Relaxed structures from a DFT study of a neutral N atom on Si's site in clean Si(001)-2×1, strained by −3.0% in its plane

They can include metastable forms and reference structures, such as a clean host or a free molecule. Learned potentials proposed many of the starting structures, and made any amorphous part.

A slab (H32NSi223, net moment 1 μB), relaxed in r2SCAN+rVV10 with the first 64 atoms held:
256
Lattice="14.9135 0 0 0 14.9135 0 0 0 32.5" pbc="T T F"
H 1.111 1.864 6
H 2.618 1.864 6
H 4.839 1.864 6
H 6.346 1.864 6
H 8.568 1.864 6
H 10.074 1.864 6
H 12.296 1.864 6
H 13.803 1.864 6
H 1.111 5.593 6
H 2.618 5.593 6
H 4.839 5.593 6
H 6.346 5.593 6
H 8.568 5.593 6
H 10.074 5.593 6
H 12.296 5.593 6
H 13.803 5.593 6
H 1.111 9.321 6
H 2.618 9.321 6
H 4.839 9.321 6
H 6.346 9.321 6
H 8.568 9.321 6
H 10.074 9.321 6
H 12.296 9.321 6
H 13.803 9.321 6
H 1.111 13.049 6
H 2.618 13.049 6
H 4.839 13.049 6
H 6.346 13.049 6
H 8.568 13.049 6
H 10.074 13.049 6
H 12.296 13.049 6
H 13.803 13.049 6
Si 0 1.864 6.993
Si 3.728 1.864 6.993
Si 7.457 1.864 6.993
Si 11.185 1.864 6.993
Si 0 5.593 6.993
Si 3.728 5.593 6.993
Si 7.457 5.593 6.993
Si 11.185 5.593 6.993
Si 0 9.321 6.993
Si 3.728 9.321 6.993
Si 7.457 9.321 6.993
Si 11.185 9.321 6.993
Si 0 13.049 6.993
Si 3.728 13.049 6.993
Si 7.457 13.049 6.993
Si 11.185 13.049 6.993
Si 0 0 8.38
Si 3.728 0 8.38
Si 7.457 0 8.38
Si 11.185 0 8.38
Si 0 3.728 8.38
Si 3.728 3.728 8.38
Si 7.457 3.728 8.38
Si 11.185 3.728 8.38
Si 0 7.457 8.38
Si 3.728 7.457 8.38
Si 7.457 7.457 8.38
Si 11.185 7.457 8.38
Si 0 11.185 8.38
Si 3.728 11.185 8.38
Si 7.457 11.185 8.38
Si 11.185 11.185 8.38
Si 5.593 -0.001 9.77
Si 13.048 0 9.77
Si 1.864 3.726 9.767
Si 5.593 3.727 9.771
Si 9.321 3.728 9.764
Si 13.049 3.728 9.77
Si 1.864 7.459 9.767
Si 5.593 7.458 9.77
Si 9.321 7.458 9.764
Si 13.049 7.458 9.771
Si 1.864 11.191 9.768
Si 5.593 11.185 9.77
Si 9.321 11.187 9.764
Si 13.049 11.186 9.77
Si 1.864 14.908 9.768
Si 9.321 14.912 9.764
Si 9.321 1.862 11.148
Si 9.321 5.593 11.148
Si 9.321 9.323 11.148
Si 1.864 1.858 11.151
Si 5.594 1.862 11.161
Si 13.047 1.863 11.161
Si 1.864 5.593 11.151
Si 5.593 5.593 11.159
Si 13.049 5.593 11.159
Si 1.864 9.327 11.151
Si 5.595 9.322 11.161
Si 13.048 9.323 11.161
Si 1.864 13.049 11.167
Si 5.595 13.049 11.161
Si 9.321 13.049 11.153
Si 13.047 13.049 11.16
Si 0.004 1.858 12.543
Si 3.724 1.856 12.544
Si 7.465 1.86 12.544
Si 11.176 1.862 12.544
Si 0.004 5.593 12.544
Si 3.724 5.592 12.544
Si 7.464 5.592 12.542
Si 11.178 5.593 12.542
Si 0.005 9.329 12.544
Si 3.724 9.327 12.543
Si 7.466 9.323 12.544
Si 11.177 9.325 12.544
Si 7.463 13.049 12.548
Si 11.179 13.05 12.548
Si 3.734 13.048 12.554
Si 14.908 13.051 12.554
Si 11.175 0 13.938
Si 14.911 0.002 13.945
Si 0.005 3.723 13.926
Si 3.714 3.723 13.926
Si 7.466 3.726 13.928
Si 11.166 3.728 13.929
Si 0.015 7.462 13.926
Si 3.723 7.462 13.926
Si 7.476 7.458 13.929
Si 11.176 7.46 13.928
Si 3.731 11.183 13.945
Si 7.467 11.185 13.938
Si 11.168 11.187 13.938
Si 14.908 11.187 13.945
Si 3.734 14.912 13.944
Si 7.474 14.912 13.938
Si 5.613 0 15.322
Si 13.035 0.012 15.325
Si 1.859 3.723 15.332
Si 5.589 3.717 15.291
Si 9.315 3.727 15.343
Si 13.042 3.722 15.292
Si 1.87 7.462 15.333
Si 5.6 7.463 15.292
Si 9.327 7.458 15.343
Si 13.053 7.468 15.292
Si 1.862 11.196 15.333
Si 5.607 11.173 15.325
Si 13.029 11.185 15.322
Si 1.866 14.903 15.333
Si 9.317 11.19 15.353
Si 9.325 14.908 15.353
Si 1.859 1.851 16.72
Si 5.611 1.873 16.7
Si 9.318 1.863 16.744
Si 13.019 1.885 16.709
Si 1.864 5.593 16.719
Si 5.584 5.59 16.652
Si 9.321 5.593 16.737
Si 13.058 5.595 16.652
Si 1.869 9.334 16.72
Si 5.623 9.301 16.709
Si 9.325 9.322 16.744
Si 13.031 9.313 16.7
Si 1.864 13.049 16.743
Si 5.613 13.044 16.701
Si 13.029 13.055 16.701
Si 9.321 13.049 16.76
Si 3.75 1.845 18.079
Si 7.45 1.869 18.132
Si 11.176 1.892 18.145
Si 14.883 1.855 18.082
Si 3.757 5.586 18.073
Si 7.409 5.591 18.072
Si 11.233 5.594 18.072
Si 14.884 5.6 18.074
Si 3.759 9.33 18.082
Si 7.466 9.293 18.144
Si 11.192 9.316 18.132
Si 14.892 9.34 18.079
Si 3.765 13.046 18.097
Si 7.442 13.04 18.14
Si 11.2 13.058 18.14
Si 14.876 13.053 18.097
Si 3.778 3.711 19.447
Si 14.895 3.727 19.446
Si 3.747 7.458 19.445
Si 14.864 7.474 19.447
Si 7.391 0.004 19.523
Si 11.184 0.024 19.526
Si 14.83 0.001 19.485
Si 7.446 3.764 19.501
Si 11.214 3.784 19.529
Si 7.428 7.401 19.529
Si 11.196 7.421 19.501
Si 3.812 11.184 19.485
Si 7.458 11.162 19.526
Si 11.251 11.181 19.523
Si 14.88 11.191 19.486
Si 3.761 14.908 19.486
Si 9.278 0.077 20.848
Si 1.882 3.734 20.756
Si 1.846 7.452 20.756
Si 9.363 11.108 20.848
Si 1.891 11.19 20.761
Si 1.837 14.909 20.761
Si 5.594 3.702 20.911
Si 13.097 3.707 20.921
Si 9.314 3.988 20.879
Si 9.328 7.197 20.88
Si 5.545 7.478 20.921
Si 13.048 7.483 20.911
Si 13.017 0 20.98
Si 5.625 11.185 20.979
Si 13.085 11.192 20.991
Si 5.557 14.906 20.99
N 9.321 5.592 21.869
Si 1.868 1.865 22.118
Si 1.864 5.593 22.136
Si 1.86 9.321 22.118
Si 1.864 13.05 22.137
Si 9.324 2.034 22.206
Si 9.317 9.151 22.206
Si 9.321 13.049 22.172
Si 5.646 5.586 22.262
Si 12.996 5.599 22.262
Si 5.592 1.875 22.39
Si 13.071 1.87 22.385
Si 5.571 9.315 22.384
Si 13.05 9.31 22.39
Si 5.597 13.039 22.416
Si 13.044 13.059 22.417
Si 7.84 5.631 23.175
Si 10.802 5.554 23.176
Si 0.103 1.74 23.681
Si 3.634 1.988 23.676
Si 11.14 2.034 23.69
Si 3.711 5.482 23.666
Si 0.019 5.702 23.666
Si 0.094 9.196 23.677
Si 7.502 9.151 23.689
Si 3.625 9.445 23.68
Si 3.636 12.926 23.695
Si 11.092 12.982 23.711
Si 7.55 13.117 23.711
Si 0.092 13.172 23.695
Si 7.505 1.735 23.75
Si 11.137 9.45 23.75
Si 8.493 3.717 24.283
Si 10.148 7.469 24.283
Si 2.746 0.002 24.433
Si 0.971 3.741 24.406
Si 2.759 7.444 24.405
Si 0.983 11.183 24.433
Si 10.24 0.069 24.472
Si 8.401 11.116 24.472
Si 10.695 3.998 24.945
Si 7.946 7.187 24.945
Si 0.546 0.004 25.228
Si 3.181 3.747 25.193
Si 0.549 7.437 25.193
Si 3.183 11.18 25.228
Si 10.614 11.206 25.209
Si 8.028 14.893 25.209

A slab (H32NSi223, net moment 1 μB), relaxed in r2SCAN+rVV10 with the first 64 atoms held:
256
Lattice="14.9135 0 0 0 14.9135 0 0 0 32.5" pbc="T T F"
H 1.111 1.864 6
H 2.618 1.864 6
H 4.839 1.864 6
H 6.346 1.864 6
H 8.568 1.864 6
H 10.074 1.864 6
H 12.296 1.864 6
H 13.803 1.864 6
H 1.111 5.593 6
H 2.618 5.593 6
H 4.839 5.593 6
H 6.346 5.593 6
H 8.568 5.593 6
H 10.074 5.593 6
H 12.296 5.593 6
H 13.803 5.593 6
H 1.111 9.321 6
H 2.618 9.321 6
H 4.839 9.321 6
H 6.346 9.321 6
H 8.568 9.321 6
H 10.074 9.321 6
H 12.296 9.321 6
H 13.803 9.321 6
H 1.111 13.049 6
H 2.618 13.049 6
H 4.839 13.049 6
H 6.346 13.049 6
H 8.568 13.049 6
H 10.074 13.049 6
H 12.296 13.049 6
H 13.803 13.049 6
Si 0 1.864 6.993
Si 3.728 1.864 6.993
Si 7.457 1.864 6.993
Si 11.185 1.864 6.993
Si 0 5.593 6.993
Si 3.728 5.593 6.993
Si 7.457 5.593 6.993
Si 11.185 5.593 6.993
Si 0 9.321 6.993
Si 3.728 9.321 6.993
Si 7.457 9.321 6.993
Si 11.185 9.321 6.993
Si 0 13.049 6.993
Si 3.728 13.049 6.993
Si 7.457 13.049 6.993
Si 11.185 13.049 6.993
Si 0 0 8.38
Si 3.728 0 8.38
Si 7.457 0 8.38
Si 11.185 0 8.38
Si 0 3.728 8.38
Si 3.728 3.728 8.38
Si 7.457 3.728 8.38
Si 11.185 3.728 8.38
Si 0 7.457 8.38
Si 3.728 7.457 8.38
Si 7.457 7.457 8.38
Si 11.185 7.457 8.38
Si 0 11.185 8.38
Si 3.728 11.185 8.38
Si 7.457 11.185 8.38
Si 11.185 11.185 8.38
Si 5.593 0 9.77
Si 13.049 -0.001 9.77
Si 1.864 3.726 9.767
Si 5.593 3.728 9.77
Si 9.321 3.728 9.764
Si 13.049 3.727 9.771
Si 1.864 7.459 9.767
Si 5.593 7.458 9.771
Si 9.321 7.458 9.764
Si 13.049 7.458 9.77
Si 1.864 11.191 9.767
Si 5.593 11.186 9.77
Si 9.321 11.187 9.764
Si 13.048 11.186 9.77
Si 1.864 14.908 9.767
Si 9.321 14.912 9.764
Si 9.321 1.862 11.148
Si 9.321 5.593 11.148
Si 9.321 9.323 11.148
Si 1.864 1.858 11.151
Si 5.595 1.863 11.161
Si 13.048 1.862 11.161
Si 1.864 5.593 11.151
Si 5.593 5.593 11.16
Si 13.049 5.593 11.16
Si 1.864 9.327 11.151
Si 5.594 9.323 11.161
Si 13.047 9.322 11.161
Si 1.864 13.049 11.166
Si 5.595 13.049 11.161
Si 9.321 13.049 11.153
Si 13.047 13.049 11.161
Si 0.004 1.856 12.544
Si 3.724 1.858 12.543
Si 7.466 1.861 12.544
Si 11.176 1.86 12.543
Si 0.004 5.592 12.544
Si 3.724 5.593 12.544
Si 7.465 5.593 12.542
Si 11.177 5.593 12.542
Si 0.004 9.327 12.543
Si 3.724 9.33 12.544
Si 7.465 9.325 12.543
Si 11.176 9.324 12.544
Si 7.463 13.05 12.548
Si 11.178 13.049 12.548
Si 14.908 13.047 12.554
Si 3.734 13.051 12.554
Si 3.731 0.002 13.946
Si 7.467 0 13.938
Si 11.168 -0.001 13.938
Si 0.015 3.722 13.926
Si 3.723 3.723 13.926
Si 7.476 3.727 13.929
Si 11.176 3.726 13.928
Si 0.005 7.462 13.926
Si 3.714 7.463 13.926
Si 7.466 7.459 13.928
Si 11.166 7.459 13.929
Si 3.734 11.188 13.945
Si 7.474 11.186 13.938
Si 11.175 11.185 13.938
Si 14.911 11.183 13.946
Si 14.908 14.911 13.944
Si 5.607 0.012 15.325
Si 13.029 -0.001 15.321
Si 1.87 3.723 15.332
Si 5.6 3.722 15.292
Si 9.327 3.726 15.343
Si 13.053 3.716 15.291
Si 1.859 7.462 15.333
Si 5.59 7.469 15.291
Si 9.315 7.459 15.343
Si 13.042 7.463 15.292
Si 1.866 11.196 15.333
Si 5.613 11.186 15.322
Si 13.035 11.173 15.326
Si 1.862 14.903 15.333
Si 9.325 11.19 15.353
Si 9.317 14.908 15.352
Si 1.869 1.851 16.72
Si 5.623 1.884 16.709
Si 9.325 1.863 16.744
Si 13.031 1.872 16.7
Si 1.864 5.592 16.719
Si 5.583 5.595 16.651
Si 9.321 5.592 16.737
Si 13.058 5.59 16.651
Si 1.859 9.334 16.72
Si 5.611 9.314 16.701
Si 9.317 9.322 16.744
Si 13.019 9.301 16.709
Si 1.864 13.049 16.744
Si 13.028 13.044 16.702
Si 5.614 13.056 16.703
Si 9.321 13.049 16.761
Si 14.892 1.844 18.078
Si 3.759 1.855 18.082
Si 7.466 1.892 18.144
Si 11.193 1.867 18.132
Si 3.758 5.6 18.073
Si 7.408 5.595 18.07
Si 11.234 5.59 18.071
Si 14.884 5.585 18.073
Si 3.75 9.341 18.079
Si 7.449 9.318 18.133
Si 11.176 9.293 18.145
Si 14.883 9.33 18.082
Si 11.199 13.039 18.141
Si 14.876 13.045 18.098
Si 3.766 13.053 18.098
Si 7.443 13.06 18.142
Si 3.746 3.728 19.445
Si 14.864 3.71 19.446
Si 3.777 7.474 19.446
Si 14.894 7.457 19.445
Si 3.813 0.001 19.486
Si 7.46 0.025 19.53
Si 11.251 0.003 19.525
Si 7.425 3.785 19.526
Si 11.197 3.764 19.499
Si 7.444 7.421 19.499
Si 11.215 7.399 19.527
Si 3.761 11.192 19.486
Si 7.392 11.182 19.526
Si 11.183 11.16 19.529
Si 14.829 11.184 19.486
Si 14.881 14.907 19.486
Si 1.846 3.735 20.755
Si 1.881 7.452 20.756
Si 1.837 11.192 20.761
Si 1.892 14.908 20.761
Si 9.366 0.078 20.853
Si 5.544 3.708 20.92
Si 13.049 3.7 20.91
Si 9.327 3.99 20.874
Si 9.313 7.196 20.876
Si 5.592 7.484 20.91
Si 13.096 7.476 20.92
Si 9.278 11.108 20.853
Si 5.626 0 20.981
Si 5.557 11.194 20.992
Si 13.016 11.184 20.98
Si 13.086 14.903 20.992
N 9.319 5.592 21.866
Si 1.861 1.866 22.115
Si 1.863 5.593 22.137
Si 1.867 9.321 22.115
Si 1.865 13.05 22.14
Si 9.316 2.04 22.205
Si 9.326 9.146 22.206
Si 9.322 13.05 22.18
Si 5.644 5.599 22.261
Si 12.996 5.585 22.261
Si 5.573 1.872 22.385
Si 13.05 1.874 22.389
Si 5.592 9.31 22.389
Si 13.068 9.312 22.384
Si 13.045 13.037 22.419
Si 5.598 13.061 22.42
Si 7.838 5.554 23.171
Si 10.8 5.628 23.17
Si 3.625 1.744 23.679
Si 0.096 1.983 23.673
Si 7.502 2.038 23.691
Si 0.017 5.477 23.668
Si 3.709 5.705 23.667
Si 11.139 9.145 23.69
Si 3.632 9.2 23.673
Si 0.103 9.44 23.677
Si 0.093 12.921 23.698
Si 7.55 12.985 23.715
Si 11.093 13.112 23.715
Si 3.637 13.176 23.699
Si 11.141 1.732 23.755
Si 7.504 9.45 23.751
Si 10.143 3.71 24.272
Si 8.492 7.468 24.28
Si 2.758 3.744 24.407
Si 0.968 7.439 24.405
Si 2.746 11.186 24.434
Si 0.982 14.91 24.434
Si 8.397 0.073 24.481
Si 10.25 11.111 24.486
Si 7.947 4.003 24.947
Si 10.692 7.179 24.946
Si 3.183 0.01 25.227
Si 0.547 3.741 25.193
Si 3.178 7.442 25.191
Si 0.545 11.173 25.227
Si 8.032 11.205 25.207
Si 10.613 14.891 25.21

A slab (H32NSi223, net moment 1 μB), relaxed in r2SCAN+rVV10 with the first 64 atoms held:
256
Lattice="14.9135 0 0 0 14.9135 0 0 0 32.5" pbc="T T F"
H 1.111 1.864 6
H 2.618 1.864 6
H 4.839 1.864 6
H 6.346 1.864 6
H 8.568 1.864 6
H 10.074 1.864 6
H 12.296 1.864 6
H 13.803 1.864 6
H 1.111 5.593 6
H 2.618 5.593 6
H 4.839 5.593 6
H 6.346 5.593 6
H 8.568 5.593 6
H 10.074 5.593 6
H 12.296 5.593 6
H 13.803 5.593 6
H 1.111 9.321 6
H 2.618 9.321 6
H 4.839 9.321 6
H 6.346 9.321 6
H 8.568 9.321 6
H 10.074 9.321 6
H 12.296 9.321 6
H 13.803 9.321 6
H 1.111 13.049 6
H 2.618 13.049 6
H 4.839 13.049 6
H 6.346 13.049 6
H 8.568 13.049 6
H 10.074 13.049 6
H 12.296 13.049 6
H 13.803 13.049 6
Si 0 1.864 6.993
Si 3.728 1.864 6.993
Si 7.457 1.864 6.993
Si 11.185 1.864 6.993
Si 0 5.593 6.993
Si 3.728 5.593 6.993
Si 7.457 5.593 6.993
Si 11.185 5.593 6.993
Si 0 9.321 6.993
Si 3.728 9.321 6.993
Si 7.457 9.321 6.993
Si 11.185 9.321 6.993
Si 0 13.049 6.993
Si 3.728 13.049 6.993
Si 7.457 13.049 6.993
Si 11.185 13.049 6.993
Si 0 0 8.38
Si 3.728 0 8.38
Si 7.457 0 8.38
Si 11.185 0 8.38
Si 0 3.728 8.38
Si 3.728 3.728 8.38
Si 7.457 3.728 8.38
Si 11.185 3.728 8.38
Si 0 7.457 8.38
Si 3.728 7.457 8.38
Si 7.457 7.457 8.38
Si 11.185 7.457 8.38
Si 0 11.185 8.38
Si 3.728 11.185 8.38
Si 7.457 11.185 8.38
Si 11.185 11.185 8.38
Si 1.863 0 9.763
Si 5.593 0 9.773
Si 9.322 0 9.764
Si 13.049 0 9.781
Si 1.864 3.729 9.763
Si 5.592 3.729 9.771
Si 9.321 3.729 9.763
Si 13.049 3.729 9.772
Si 1.864 7.457 9.763
Si 5.593 7.457 9.771
Si 9.322 7.457 9.763
Si 13.049 7.457 9.773
Si 1.864 11.184 9.762
Si 5.592 11.185 9.771
Si 9.321 11.184 9.763
Si 13.049 11.184 9.772
Si 1.861 1.865 11.146
Si 9.324 1.866 11.147
Si 1.863 5.593 11.147
Si 9.322 5.593 11.147
Si 1.863 9.32 11.147
Si 9.322 9.32 11.148
Si 1.861 13.048 11.146
Si 9.324 13.048 11.147
Si 5.593 1.866 11.163
Si 13.049 1.872 11.172
Si 5.593 5.592 11.162
Si 13.049 5.593 11.166
Si 5.593 9.321 11.162
Si 13.049 9.321 11.166
Si 5.593 13.048 11.163
Si 13.049 13.042 11.172
Si 3.716 1.866 12.54
Si 7.469 1.866 12.54
Si 0.01 5.593 12.546
Si 3.719 5.594 12.542
Si 7.466 5.593 12.542
Si 11.175 5.594 12.547
Si 0.01 9.32 12.546
Si 3.719 9.321 12.541
Si 7.466 9.32 12.542
Si 11.176 9.32 12.547
Si 3.716 13.048 12.54
Si 7.469 13.047 12.54
Si 0.012 1.873 12.551
Si 11.173 1.875 12.553
Si 0.013 13.039 12.551
Si 11.173 13.039 12.553
Si 0.009 -0.001 13.925
Si 3.707 0.001 13.925
Si 7.472 0 13.923
Si 11.171 0 13.925
Si 0.028 3.739 13.948
Si 3.712 3.73 13.929
Si 7.481 3.729 13.931
Si 0.012 7.456 13.935
Si 3.71 7.457 13.931
Si 7.467 7.457 13.93
Si 11.164 7.457 13.937
Si 0.029 11.173 13.948
Si 3.713 11.185 13.93
Si 7.481 11.183 13.931
Si 11.164 3.742 13.951
Si 11.164 11.173 13.951
Si 1.855 0 15.339
Si 5.59 0 15.276
Si 9.323 0 15.337
Si 13.047 0 15.288
Si 5.596 3.724 15.278
Si 13.054 3.731 15.297
Si 5.588 7.458 15.289
Si 13.045 7.456 15.293
Si 5.597 11.19 15.278
Si 13.055 11.182 15.297
Si 1.883 3.748 15.373
Si 9.31 3.751 15.377
Si 1.862 7.457 15.352
Si 9.311 7.456 15.354
Si 1.884 11.165 15.373
Si 9.31 11.162 15.376
Si 1.858 1.863 16.74
Si 5.595 1.861 16.654
Si 9.334 1.861 16.739
Si 13.053 1.862 16.669
Si 5.591 5.585 16.655
Si 13.049 5.596 16.674
Si 5.591 9.33 16.657
Si 13.049 9.317 16.674
Si 1.858 13.051 16.741
Si 5.596 13.053 16.653
Si 9.333 13.051 16.739
Si 13.052 13.051 16.669
Si 1.889 5.622 16.785
Si 9.29 5.626 16.792
Si 1.889 9.292 16.785
Si 9.291 9.287 16.791
Si 3.766 1.859 18.072
Si 7.427 1.861 18.07
Si 11.232 1.855 18.099
Si 14.873 1.862 18.1
Si 3.817 5.637 18.138
Si 7.358 5.634 18.148
Si 11.219 5.594 18.1
Si 14.878 5.593 18.101
Si 3.817 9.278 18.14
Si 7.36 9.28 18.147
Si 11.22 9.316 18.1
Si 14.879 9.322 18.101
Si 3.767 13.056 18.072
Si 7.427 13.053 18.071
Si 11.231 13.055 18.099
Si 14.873 13.052 18.1
Si 3.767 3.727 19.447
Si 3.765 11.19 19.449
Si 3.81 0.001 19.464
Si 7.436 0 19.456
Si 14.871 0 19.495
Si 7.389 3.722 19.455
Si 11.228 3.723 19.48
Si 14.828 3.726 19.489
Si 0.004 7.457 19.481
Si 11.212 7.455 19.485
Si 7.389 11.192 19.455
Si 11.229 11.187 19.48
Si 14.828 11.188 19.489
Si 11.284 14.912 19.502
Si 4.053 7.456 19.616
Si 7.146 7.458 19.62
Si 1.895 0.001 20.749
Si 1.85 3.73 20.739
Si 9.302 3.724 20.746
Si 1.988 7.458 20.733
Si 9.222 7.456 20.719
Si 1.849 11.193 20.741
Si 9.302 11.186 20.746
Si 9.349 0 20.752
Si 5.633 0 20.932
Si 5.571 3.824 20.918
N 5.606 7.458 20.861
Si 5.571 11.089 20.919
Si 13.018 3.725 20.991
Si 13.075 7.455 20.983
Si 13.018 11.185 20.991
Si 13.087 14.912 21.021
Si 1.886 1.869 22.111
Si 9.333 1.864 22.12
Si 1.852 5.6 22.096
Si 9.33 5.605 22.084
Si 5.604 5.886 22.112
Si 5.608 9.027 22.11
Si 1.853 9.319 22.091
Si 9.33 9.307 22.087
Si 9.333 13.048 22.116
Si 1.883 13.052 22.12
Si 5.611 1.91 22.343
Si 5.608 13.005 22.343
Si 13.054 1.876 22.44
Si 13.038 5.592 22.413
Si 13.037 9.317 22.413
Si 13.056 13.033 22.442
Si 7.483 5.569 23.524
Si 3.707 5.797 23.535
Si 3.707 9.122 23.529
Si 7.479 9.355 23.528
Si 3.682 1.744 23.642
Si 7.542 12.933 23.644
Si 3.683 13.175 23.648
Si 11.074 1.764 23.711
Si 0.137 1.989 23.689
Si 7.54 1.991 23.652
Si 0.102 5.472 23.676
Si 11.062 5.722 23.677
Si 11.062 9.187 23.68
Si 0.105 9.425 23.669
Si 0.131 12.907 23.703
Si 11.072 13.143 23.706
Si 2.876 3.782 24.318
Si 2.878 11.135 24.318
Si 8.425 0.005 24.422
Si 10.13 3.754 24.426
Si 1.041 7.448 24.374
Si 8.458 7.462 24.376
Si 10.13 11.156 24.429
Si 1.029 14.905 24.419
Si 7.877 3.808 25.111
Si 7.876 11.119 25.111
Si 3.24 0.004 25.191
Si 0.69 3.753 25.184
Si 3.25 7.461 25.15
Si 10.633 7.454 25.244
Si 0.69 11.139 25.186
Si 10.62 14.909 25.218
